Calculated properties

substitutional Sn on one Si site 5.6 Å below the Si-terminated ZrSi2(021) surface, axis convention c < a < b | RPBE on rescaled rev-vdW-DF2 geometries (remark: the same calculation in rev-vdW-DF2 missed its lab check on pure metals) | impurity formation energy E_form for Sn in place of Si, relative to the elemental solids α-Sn and Si: 1.42 eV
Ir_Pd defect 2.3 Å below the Pd(111) surface | rev-vdW-DF2 (remark: this method missed its lab check on pure metals) | substitutional energy of Ir at the Pd site (μ_Ir and μ_Pd from the pure solids): 0.40 eV | segregation energy relative to the equivalent site 4.5 Å below the surface (negative if this site is favored): 0.03 eV
Rh in place of one Ti atom 0.2 Å below the TiN(100) surface | rev-vdW-DF2 (remark: this method missed its lab check on pure metals) | substitutional energy of Rh at the Ti site (μ_Rh and μ_Ti from the pure solids): 4.69 eV | segregation energy relative to the equivalent site 4.2 Å below the surface (negative if this site is favored): -1.10 eV
Zr-site Nb in amorphous Cu50Zr50, avg. over sites | DFT (r2SCAN) (remark: not checked against measurements; a learned potential made the glass; only 1 site gave a value) | substitution energy relative to bulk Nb and bulk Zr: 0.62 eV
single H-for-Ti substitution 3.1 Å under the mixed Si–Ti termination of TiSi(210), axes b < c < a, H sits at the side of the vacancy, whose formation is included | BEEF-vdW on rescaled rev-vdW-DF2 geometries (remark: the same calculation in rev-vdW-DF2 missed its lab check on pure metals) | substitution energy of H for Ti, H from gaseous ½ H2, Ti returned to solid Ti: 3.25 eV | segregation energy relative to the equivalent site 5.1 Å below the surface (negative if this site is favored): -0.19 eV
Sb in place of one Ta atom 3.3 Å below the N-terminated ε-TaN(10-11) surface | BEEF-vdW on rescaled rev-vdW-DF2 geometries (remark: the same calculation in rev-vdW-DF2 missed its lab check on pure metals) | substitution energy of Sb for Ta (Sb referenced to gas-phase SbH3 minus 3/2 H2, Ta to solid Ta): 3.40 eV
V on Cu's site in amorphous Cu50Zr50, mean over sites | DFT (r2SCAN) (remark: not checked against measurements; a learned potential made the glass) | substitution energy relative to bulk V and bulk Cu: 0.83 eV
substitutional Ga on one Al site 5.7 Å below the Al-terminated NiAl(100) surface | r2SCAN+rVV10 on rescaled rev-vdW-DF2 geometries (remark: the same calculation in rev-vdW-DF2 missed its lab check on pure metals; the clean slab may be magnetic) | substitution energy of Ga for Al (Ga referenced to gas-phase GaH3 minus 3/2 H2, Al to solid Al): -0.97 eV